Crystal & Space group & Case & Method & Remark & Result \\
\hline
NaTl-type LiZn & Fd-3m & - & RPBE & not checked against measurements & product of bulk resistivity and electron mean free path, ρ₀λ, for constant mean free path 9.01 ×10⁻¹⁶ Ω m² \\
HfNF adsorbed on HfN(100) exposing both Hf and N atoms & - & - & rev-vdW-DF2 & - & d$_{min}$(Hf–N), adsorbate Hf to surface N 2.10 Å; d$_{min}$(Hf_ads-Hf_surf) 2.99 Å; d$_{min}$(F–Hf), adsorbate F to surface Hf 2.14 Å; d$_{min}$(N–Hf), adsorbate N to surface Hf 1.95 Å; internal Hf-F bond length of the adsorbate 2.20 Å; internal Hf-N bond length of the adsorbate 1.92 Å \\
wurtzite gallium(III) nitride & P6$_{3}$mc & Pt at the Ga position (PtGa), net magnetization 3 μB (q = 0), 2 μB (q = -1) & HISS & the carrier changes its orbital on the way; such barriers missed their lab check, and real ones can be far lower & Marcus barrier height for electron trapping at the defect with charge 0 0.23 eV; classical hole capture barrier at charge -1 from the configuration coordinate diagram 2.05 eV; ΔE$_{b}$ for h⁺ capture (Marcus), initial charge state -1 1.89 eV \\
ZnInGaO$_{4}$ (indium gallium zinc oxide) & R3m & Y at the Ga position (YGa), RTA, T = 300 K, defect concentration 1×10²⁰ cm⁻³, charge state 0, ordered model & r²SCAN + T-matrix and Boltzmann transport & this method missed its lab check; the real, disordered material conducts heat much less well & 50% accumulation frequency of the lattice thermal conductivity 1.6 THz; phonon mean free path at 50% cumulative thermal conductivity 230 nm \\
zinc-blende InP & F-43m & Ge migration by the interstitial mechanism, path: the lowest for long-range travel, charge +2 & DFT (PBEsol) & - & activation barrier for hopping 1.28 eV \\
pristine free-standing hexagonal SiO$_{2}$ bilayer with one Ar atom on it & - & - & RPBE-D3(0) on r²SCAN+rVV10 geometries & r2SCAN+rVV10 missed its lab check on the few such cases measured; partly strain, at r2SCAN+rVV10's lattice constant & ΔE$_{TS}$ for permeation (vs. free gas) 1.44 eV; translocation barrier measured from the physisorption minimum 1.54 eV; energy barrier from the in-pore well to the highest point of the permeation path 1.21 eV \\
a rearranged form of amorphous Si3N4 with NH2 and NH, after adsorbing 3.4 HCl per nm² & - & 1.16 nm² cell & r²SCAN+rVV10 & a rebuilt layer, which a real surface needn't reach; one patch of a glass that a learned potential made & initial mean Bader charge on lifted surface N with 1 bonds to added H -2.40 e; mean Bader charge of lifted surface N bonded to 1 H from the added atoms, after modification -2.08 e; mean interatomic distance r(N–Si) in the unmodified structure for back bonds that remain intact when surface N binds 1 added H and is lifted 1.721 Å; final mean length of the N–Si back bonds that survive modification, for surface N lifted and bonded to 1 added H 1.684 Å \\
amorphous 5:1:3 indium-gallium-zinc oxide & - & In atom (with a share of the trapped electrons; neighbours O at 2.12, 2.23, 2.25, 2.25 and 2.29 Å; nearest metal Zn at 3.07 Å; 2.61 Å from the defect) at interstitial H (charge -1; as a hydroxyl; nearest metals In at 2.5 Å, In at 2.6 Å, In at 2.6 Å, In at 2.7 Å and Zn at 3.4 Å) & LAK on r²SCAN geometries & such values missed their lab check, which had only other elements; a learned potential made the glass; it may ionize in a larger cell; metals trap two of the electrons, and in HSE06 such forms are almost never as stable as charge +1; includes a lasting rearrangement of the glass; the sign means little, as η is near 1 & ¹¹⁵In quadrupolar coupling constant C_Q 125 MHz; electric-field-gradient (EFG) asymmetry η 0.88 \\
WSi$_{2}$ (tungsten disilicide) & I4/mmm & free-standing [001] NW (diameter 1.28 nm), 75 atoms/cell, cell formula W$_{25}$Si$_{50}$ & PBEsol on rescaled r²SCAN geometries & not checked against measurements & E − E$_{bulk}$ per atom at 0 K 0.707 eV per atom; energy relative to bulk, normalised to the nominal surface area (T = 0 K) 2.71 J m-2 \\
inward H diffusion at Ru(0001) & - & the most weakly bound atom of an adsorbed layer of 15.7 H atoms/nm² (9 per cell), with the others left on the surface, from its most stable site on the surface to that up to 2.15 Å deep, no tunneling & BEEF-vdW + harmonic transition-state theory on rescaled rev-vdW-DF2 geometries and vibrations & not checked against measurements & log₁₀(k/s⁻¹) at 200 °C 3.0; log₁₀(k/s⁻¹) at 300 °C 4.8; log₁₀(k/s⁻¹) at 400 °C 6.0 \\
regular O atom near the interface of an amorphous Al$_{2}$O$_{3}$ film on a bixbyite In$_{2}$O$_{3}$(001) surface & - & 1.1 Å into the amorphous Al2O3 from interface 2, total charge +1, reaction: O-H → H on another O, sought towards the channel's middle & r²SCAN + transition-state theory with a kT/h prefactor & one path at one site in one model; not checked against measurements & log10 of the ZPE-corrected reverse rate constant in s⁻¹ at 125 °C 10.0; log10 of the ZPE-corrected reverse rate constant in s⁻¹ at 400 °C 11.4 \\
Ru atom inserted into amorphous HfO$_{2}$ & - & q = +4, average of the lowest-energy sites of the cells & DFT (r2SCAN) & this method missed its lab check; a learned potential made the glass & nearest-neighbour distance from Ru 1.89 Å \\
α-cristobalite SiO$_{2}$(101) surface with a single-silanol density of 4.9 nm⁻² & - & reaction O-SiH3* + N2H4 → O-SiH2(NHNH2)* + H2 (co-reactant's ligand exchange; following O-H* + SiH3(NiPr2) → O-SiH3* + HNiPr2; the grafted Si is bonded to one O of the surface), in-plane supercell area 1.63 nm² & transition-state theory on rev-vdW-DF2//r²SCAN+rVV10 & r2SCAN+rVV10 missed its lab check on barriers; a higher saddle may lie on the way & log10 of the rate constant in s⁻¹ from the adsorbed state at 300 °C 0.7; log10 of the rate constant in s⁻¹ from the adsorbed state at 400 °C 2.3 \\
Al(N(CH$_{3}$)$_{2}$)I2/γ-TiAl(110) (Al termination) & - & - & rev-vdW-DF2 & this method missed its lab check; some starts fell apart, so it may be short-lived & E$_{ads}$ (negative if bound) -2.62 eV; reaction energy of formation from solid aluminum and the gases CH$_{4}$, NH$_{3}$, HI and H$_{2}$ -2.94 eV \\
clean (100) surface of TiN & - & MoO2Cl2 adsorbed on a full inhibitor layer of acetylacetone (enol) (bound by Hacac → C5H7O2* + ½ H2; 3.4 per nm²), less one molecule per cell,, in-plane cell area 1.78 nm², pressure of the gas 10 Pa & transition-state theory on r²SCAN+rVV10 & not checked against measurements; it binds more strongly between the inhibitors; the adsorbed precursor is ionized, so this holds only at about one per cell; with estimated vibrations & log10 of the equilibrium fractional coverage by the intact molecule at 400 °C, ignoring reactions -4.9 \\
hexagonal La2O3 & P-3m1 & vacancy of O, charge -1, spin 1/2, on the O site with 6 La at a mean 2.73 Å, about C3v symmetry, nucleus: O with 4 La at 2.31 to 2.42 Å, 2.42 Å from the atom with the most spin, mean of 3 alike & r²SCAN on HSE06 geometries & this charge is never the stable one; the defect's images may have set the spin's place; in a test radical the isotropic part was over 25% off the all-electron value & isotropic hyperfine interaction with the oxygen-17 nucleus -3.96 MHz; b(¹⁷O) in A∥ = a + 2b -3.43 MHz \\
HfCp(NMe2)3 adsorbed on hydroxylated anatase TiO2(001), with 4.7 terminal OH per nm² & - & coverage 0.78 per nm², intact & HSE06-D3//r²SCAN+rVV10 & not checked against measurements; the real surface's reconstruction is left out; at best metastable, as a reacted form is lower in r2SCAN+rVV10 & adsorption energy E$_{ads}$ (negative = exothermic) -1.12 eV \\
(Mg, V) co-doped layered hexagonal AlN with 16.7% Mg and 8.33% V on the cation sites, layers held flat & - & fully relaxed Al$_{36}$Mg$_{8}$V$_{4}$N$_{48}$ supercell, one special quasi-random structure & DFT (r2SCAN) & not checked against measurements & a lattice parameter 3.343 Å; cell parameter c 4.160 Å \\
gaseous Ru(acac)(cod)⁺ & - & triplet, cation of: (acetylacetonato)(1,5-cyclooctadiene)ruthenium & PBE0-D3(BJ)//ωB97X-D3(BJ) & - & E(singlet) − E(triplet) 0.41 eV \\
SF6 adsorbed on Si(100)-(2×1), with one F on each dimer atom & - & coverage 0.85 per nm², intact & r²SCAN+rVV10 & at best metastable, as a reacted form is lower in r2SCAN+rVV10 & sum of the net atomic Bader charges over the adsorbate -0.01 e; vacuum-level change caused by the adsorbate -0.09 eV \\
amorphous 4:2:3 indium-gallium-zinc oxide & - & O atom (bonded to 1 In, 1 Ga and 2 Zn; 2.83 Å from the defect) at an O vacancy (charge +2; the missing O was bonded to 4 In; nearest metals In at 2.3 Å, In at 2.3 Å, In at 2.6 Å, In at 2.6 Å and In at 3.3 Å) & LAK on r²SCAN geometries & such values missed their lab check; a learned potential made the glass & ¹⁷O QCC (C_Q) -3.21 MHz \\
zinc-blende SiGe & - & H–Ga complex ($\mathrm{H_{i}}$–$\mathrm{Ga_{Si}}$), an ordered alloy, charge 0, Cs symmetry, local vibrational mode: the 4th highest of 4 found about its light atoms, mostly of atoms other than the defect's H, in a phonon gap & DFT (r2SCAN) & - & mode KE fraction on one Ga (1.69 Å from defect H) 0.52; normalized kinetic energy distribution (KED) weight of the Ge atom contributing most to the mode out of 3 nearby 0.23; normalized kinetic energy distribution (KED) weight of the Ge atom contributing 2nd most to the mode out of 3 nearby 0.08; mode kinetic energy fraction on the 3rd-largest contributor of 3 nearby Ge atoms 0.07 \\
CCHCCHO* dissociation into CCHO* and CHC* on Mo(321) & - & - & harmonic transition-state theory on RPBE//rev-vdW-DF2 & - & log10 k$_{f}$(200 °C) in s⁻¹ 6.1; log10 k$_{f}$(300 °C) in s⁻¹ 7.3; log10 k$_{f}$(400 °C) in s⁻¹ 8.2; log10 of the reverse rate constant in s⁻¹ at 300 °C, per site at unit coverages 1.7 \\
interstitial N at the coincidence interface of Al-terminated θ-CuAl2(001) with O-terminated α-quartz SiO2(0001) & - & solute coverage 1 atom per 1.08 nm², 3:5 coincidence cell, 15° rotation, SiO$_{2}$ strained 3.5% and -0.4% & RPBE & not checked against measurements; an idealized interface, with no sites tried inside the SiO2; the partner has distorted & segregation energy at the most stable site, relative to an interstitial site in bulk CuAl$_{2}$ (negative = favourable) -0.51 eV \\